amorphous-phase InGaZnO4, O atom (bonded to 1 Ga and 2 Zn; 3.56 Å from the defect) at an O vacancy (charge +2; the missing O was bonded to 2 In and 1 Zn; nearest metals In at 2.0 Å, In at 2.1 Å, Zn at 2.8 Å, Zn at 3.5 Å and Ga at 3.6 Å) / r²SCAN (remark: not checked against measurements; a learned potential made the glass; includes a lasting rearrangement of the glass; without the cell's charged background, about 0.2 eV higher per unit of positive charge; with the core hole its sign may differ) / O 1s binding energy shift without final-state effects, relative to the O average in the defect-free film: -0.11 eV / O 1s binding energy shift in the initial-state approximation, relative to the same atom without the defect: 0.44 eV